orthorhombic Ba$_{2}$Y$_{2}$AgAuSe$_{2}$Te$_{4}$ (Amm2, no. 38); vdW-DF3-opt1; electron effective mass 0.61 m0